AmSb (R-3m), Am-site Zr, site fraction 1/14 by DFT-HSE06 => density of states within about 0.4 eV of the Fermi level 0.498 states/eV per atom, spin polarisation near the Fermi level 18.51 %, net spin moment of the cell 6.998 μB, largest spin moment on one atom 6.444 μB
Mg$_2$PdBi (P4/mmm), Li replacing Mg (Li$_{Mg}$), 1 in 16 by r²SCAN+SOC => density of states within about 0.4 eV of the Fermi level 0.338 states/eV per atom
MgIn$_5$Se$_8$ (I$\bar{4}$m2), neutral N interstitial defect (N$_{i}$), 28-atom cell by r²SCAN+SOC => density of states within about 0.4 eV of the Fermi level 0.135 states/eV per atom
LaAl$_2$Si$_2$ (P$\bar{3}$m1), neutral N interstitial defect (N$_{i}$), 45-atom cell by MS-B86bl => density of states within about 0.4 eV of the Fermi level 0.310 states/eV per atom
Ti$_2$PSb (P6$_3$/mmc), Ge replacing Sb (Ge$_{Sb}$), 1 in 8 by MVS => density of states within about 0.4 eV of the Fermi level 0.469 states/eV per atom
Pd$_5$BiSe$_2$, Sb replacing Bi (Sb$_{Bi}$) in a sheet, 1 in 4 by BEEF-vdW => density of states within about 0.4 eV of the Fermi level 0.563 states/eV per atom
MgSnIn$_4$Se$_8$ (R3m) by DFT-PBEsol => density of states within about 0.4 eV of the Fermi level 0.231 states/eV per atom
Hf$_4$SeS (Amm2) by DFT-PBEsol => density of states within about 0.4 eV of the Fermi level 0.456 states/eV per atom
Zr$_2$O (P312), neutral missing Zr atom (V$_{Zr}$) (site 1 of 2), 36-atom cell by DFT-HSE06 => density of states within about 0.4 eV of the Fermi level 0.306 states/eV per atom
PtAg$_3$Cu$_4$ (Pmm2) by LAK => density of states within about 0.4 eV of the Fermi level 0.246 states/eV per atom
Co$_2$Pd$_3$Ni$_2$ (R3m), Cu replacing Co (Cu$_{Co}$) (next to 6 Co and 6 Pd), 12.5% Cu by DFT-r2SCAN => density of states within about 0.4 eV of the Fermi level 0.990 states/eV per atom, spin polarisation near the Fermi level -67.64 %, net spin moment of the cell 22.29 μB, largest spin moment on one atom 2.119 μB
SnGe$_3$ (I$\bar{4}$2d), neutral H interstitial defect (H$_{i}$), 32-atom cell by DFT (LDA) => density of states within about 0.4 eV of the Fermi level 0.139 states/eV per atom
LaRhZn$_{11}$ (P$\bar{1}$), neutral H interstitial defect (H$_{i}$), 26-atom cell by DFT-r2SCAN => density of states within about 0.4 eV of the Fermi level 0.319 states/eV per atom
HfTi$_3$C$_2$N$_2$ (R$\bar{3}$m), neutral missing Ti atom (V$_{Ti}$) (next to 3 C and 3 N), 32-atom cell by DFT-PBEsol => density of states within about 0.4 eV of the Fermi level 0.283 states/eV per atom
ScHfZr$_2$ (Pnma) by DFT-r2SCAN => density of states within about 0.4 eV of the Fermi level 0.925 states/eV per atom
LaCu$_2$Sb$_2$ (Cmme) by OFR2 => density of states within about 0.4 eV of the Fermi level 0.296 states/eV per atom